r²SCAN run on ZrAsH (#187) finished: 4d orbital population per Zr atom (occupied states) = 3.0, normalized first moment of the occupied Zr 4d projected density of states about E_F = -3.52 eV, 4s orbital population per As atom (occupied states) = 1.5, normalized first moment of the occupied As 4s projected density of states about E_F = -11.22 eV, 4p orbital population per As atom (occupied states) = 3.7, normalized first moment of the occupied As 4p projected density of states about E_F = -3.04 eV
r²SCAN run on AlCr₅ (#65) finished: 3d orbital population per Cr atom (occupied states) = 5.1, occupied Cr 3d band centre relative to the VBM = -2.45 eV, 3p orbital population per Al atom (occupied states) = 2.5, occupied Al 3p band centre relative to the VBM = -3.42 eV
r²SCAN run on ordered W₀.₂₅Mo₀.₇₅B (#44) finished: 5d orbital population per W atom (occupied states) = 4.9, normalized first moment of the occupied W 5d projected density of states about E_F = -4.21 eV, 4d orbital population per Mo atom (occupied states) = 5.2, normalized first moment of the occupied Mo 4d projected density of states about E_F = -3.91 eV, 2p orbital population per B atom (occupied states) = 2.5, normalized first moment of the occupied B 2p projected density of states about E_F = -5.67 eV
r²SCAN run on ZrMgLa₂O₆ (#14) finished: 2p orbital population per O atom (occupied states) = 4.9, occupied O 2p band centre relative to the VBM = -1.47 eV
r2SCAN+rVV10 run on C₅H₁₁NNiO₇S (#4) finished: 2p orbital population per N atom (occupied states) = 3.8, occupied N 2p band centre relative to the VBM = -5.70 eV, 1s orbital population per H atom (occupied states) = 0.5, occupied H 1s band centre relative to the VBM = -7.08 eV, 3d orbital population per Ni atom (occupied states) = 8.3, occupied Ni 3d band centre relative to the VBM = -1.30 eV
r2SCAN+rVV10 run on Ag₈LaTe₆ (#148) finished: 4d orbital population per Ag atom (occupied states) = 9.9, normalized first moment of the occupied Ag 4d projected density of states about E_F = -4.20 eV, 5d orbital population per La atom (occupied states) = 2.1, 4f orbital population per La atom (occupied states) = 0.2, normalized first moment of the occupied La 4f projected density of states about E_F = -1.06 eV, 5s orbital population per Te atom (occupied states) = 1.8
r2SCAN+rVV10 run on Sm(NH2SO3)3·H2O (P-1) finished: 5d orbital population per Sm atom (occupied states) = 1.2, occupied Sm 5d band centre relative to the VBM = -4.51 eV, 2p orbital population per N atom (occupied states) = 4.3, occupied N 2p band centre relative to the VBM = -4.11 eV, 1s orbital population per H atom (occupied states) = 0.4, occupied H 1s band centre relative to the VBM = -6.67 eV
r²SCAN run on Y2Ru3Rh (R-3m) finished: 4d orbital population per Y atom (occupied states) = 2.0, normalized first moment of the occupied Y 4d projected density of states about E_F = -2.30 eV, 4d orbital population per Ru atom (occupied states) = 7.3, normalized first moment of the occupied Ru 4d projected density of states about E_F = -2.49 eV, 4d orbital population per Rh atom (occupied states) = 8.3, normalized first moment of the occupied Rh 4d projected density of states about E_F = -2.46 eV
r²SCAN run on GaInZnZr (#47) finished: 4d orbital population per Zr atom (occupied states) = 3.5, normalized first moment of the occupied Zr 4d projected density of states about E_F = -2.33 eV, 3d orbital population per Zn atom (occupied states) = 9.9, normalized first moment of the occupied Zn 3d projected density of states about E_F = -7.79 eV, 5s orbital population per In atom (occupied states) = 1.1, normalized first moment of the occupied In 5s projected density of states about E_F = -6.50 eV
r2SCAN+rVV10 run on Bi₂ZnBa₇O₂ (#139) finished: 5p orbital population per Ba atom (occupied states) = 5.9, normalized first moment of the occupied Ba 5p projected density of states about E_F = -14.54 eV, 3d orbital population per Zn atom (occupied states) = 10, normalized first moment of the occupied Zn 3d projected density of states about E_F = -6.98 eV, 6s orbital population per Bi atom (occupied states) = 1.8, normalized first moment of the occupied Bi 6s projected density of states about E_F = -10.61 eV
r²SCAN run on InCuTi (#63) finished: 5p orbital population per In atom (occupied states) = 2.7, normalized first moment of the occupied In 5p projected density of states about E_F = -3.32 eV
r²SCAN run on Pd₁₂Mn₃W (#123) finished: 5d orbital population per W atom (occupied states) = 4.7, normalized first moment of the occupied W 5d projected density of states about E_F = -3.56 eV, 3d orbital population per Mn atom (occupied states) = 5.4, normalized first moment of the occupied Mn 3d projected density of states about E_F = -2.92 eV, 4d orbital population per Pd atom (occupied states) = 9.3, normalized first moment of the occupied Pd 4d projected density of states about E_F = -2.94 eV